Calculated properties

trigonal calcium hafnium tin nitride Ca₃HfSn₂N₆ in P3̄m1, trigonal | r²SCAN+rVV10 | shear modulus G: 119 GPa | E: 288 GPa
C40 VSi₂ in P6₄22, hexagonal, (112̄0) surface plane | DFT-PBEsol | E_surf: 2.43 J/m2
Ta3B8 in Fmmm | DFT-r2SCAN | mass density: 9.93 g/cm^3 | E_compound − E_competing phases: 43 meV atom⁻¹ | crystal binding energy relative to isolated atoms: 7.25 eV atom⁻¹ | DOS(EF): 0.18 per eV per atom
monoclinic B₂₁O₂₄N₅ in C2, monoclinic | DFT-HSE06 | cell volume per atom: 19.8 Å3/atom
tetragonal indium aluminum telluride InAlTe₂ in I4/mcm, tetragonal | r²SCAN+rVV10 | ΔHf: -0.45 eV atom⁻¹
orthorhombic MgGe₃N₄ in P2₁2₁2₁, orthorhombic | r²SCAN+rVV10 | ΔHf: -0.38 eV atom⁻¹
perovskite BaHfS₃, (101) surface plane | r²SCAN+rVV10 (remark: may be polar) | E_surf: 0.78 J/m2
RbTe2O6 in C2/m | DFT-r2SCAN | ΔHf: -1.30 eV atom⁻¹